With r2SCAN-D4//ωB97X-D3(BJ), we obtain for the exit-channel complex of the protolysis Ir(NH$_2$)F$_5$(g) + NH$_3$(g) → Ir(NH$_2$)$_2$F$_4$(g) + HF(g) (quartet PES) (remark: not checked against measurements; strong spin-orbit coupling is left out) an enthalpy at 298 K relative to the separated reactants of -88.7 kJ/mol.

Calculations on the ligand transfer F* + TiBr4 → Br* + TiFBr3, which hands Br to a top Si atom (originally bonded to 3 O and 1 F) on crystalline SiO$_2$ in the α-cristobalite form, (101) face, with 4.9 F atoms/nm² (1.63 nm^2 surface supercell) with ωB97M-V//r2SCAN+rVV10 (remark: not checked against measurements) yield an adsorption energy before reaction (negative if bound) of -0.40 eV, a reaction energy (from the separated reactants to the separated products) of 0.35 eV, a reaction energy (from the separated reactants to the adsorbed products, before desorption) of -0.13 eV and a desorption energy of the gaseous product of 0.48 eV.

Calculations on 2H-MoSe$_2$ (P63/mmc) with a substitutional Ru_Mo density of 6.7×10²⁰ cm⁻³ (4.17% of the Mo sublattice) (bulk layered host, neutral dopants in periodic supercell geometry, lattice held at undoped r2SCAN+rVV10 values, site sym. mm2, w/o SOC) with TASK on r2SCAN+rVV10 geometries (remark: not checked against measurements; another form is close in energy, and other methods may prefer it) yield a shift on doping of the lowest level into which the valence band edge splits of -0.076 eV, a spectral weight of the lowest level into which the valence band edge splits of 87 %, a shift on doping of the second-lowest level into which the valence band edge splits of 0.311 eV and a spectral weight of the second-lowest level into which the valence band edge splits of 9 %.

Calculations on CH$_3$CH(CH$_3$)NC(CH)NCH(CH$_3$)CH$_3$ adsorbed on CoSi$_2$(110) exposing both Co and Si atoms with rev-vdW-DF2 (remark: this method missed its lab check) yield a formation energy (against CH4(g), NH3(g) and H2(g)) of 5.84 eV.

With a mean-field microkinetic model on rev-vdW-DF2 (worse than guessing on published processes), we obtain for Cu thermal ALD on the Cu(111) surface with Cu(acac)2 as the precursor and SiH(CH$_3$)$_3$ as the co-reactant (doses: 10 Pa for 2 s then 100 Pa for 10 s, with 5 s purges, acac: acetylacetonate) (remark: this model missed its lab check; the precursor already loosens a ligand as it lands; the model has no sink for the precursor's carbon, so any that stays limits growth; no growth of Cu; that may be false, as this functional puts deposition too far uphill; not yet steady) a net Cu growth per cycle (100 °C) of 0.12 atoms/nm² and a net Cu growth per cycle (200 °C) of 0.032 atoms/nm².

With HSE06 on r2SCAN geometries, we obtain for a Zn atom (bonded to 4 O; 3.10 Å from the defect) at interstitial H (charge -1; as a hydroxyl; nearest metals Zn at 2.5 Å, Zn at 2.5 Å, Zn at 2.5 Å, Zn at 2.6 Å and Zn at 3.1 Å) in amorphous In-Zn oxide (In:Zn = 1:5) (remark: such values missed their lab check; a learned potential made the glass; it may ionize in a larger cell; metals trap two of the electrons, and in HSE06 such forms are almost never as stable as charge +1) a quadrupole coupling C_Q of ⁶⁷Zn of 15.3 MHz.

With rev-vdW-DF2//r2SCAN+rVV10, we obtain for the reaction C(CH3)3* → H* + CH2C(CH3)2(g) (β-hydride elimination; the group's β H atom goes to the Al atom that bore the alkyl) at two bonded surface atoms (Al-C(CH3)3 and bare As) on otherwise clean AlAs(110) (1.36 nm² cell) (remark: not checked against measurements; a lower path may exist; the saddle covers only part of the step) an activation barrier of 1.09 eV and a reverse barrier (from the adsorbed products) of 0.34 eV.

Calculations on a Si dangling bond (backed by three Si, a centre of the Pb family) with added NH2 near the interface of Si4O5N2 on Si(001) (0.9 Å into the Si from interface 1) with r2SCAN meta-GGA (remark: one site in one model; the site was built around H, so may be tight; a lower structure may be missing; not checked against measurements) yield a passivation reaction energy (negative if exothermic) exchanging atoms with N2 molecules and H2 molecules (Fermi level at mid-gap of Si) of -0.96 eV and a passivation reaction energy (negative if exothermic) from NH3, releasing 1/2 H2 (Fermi level at mid-gap of Si) of 0.03 eV.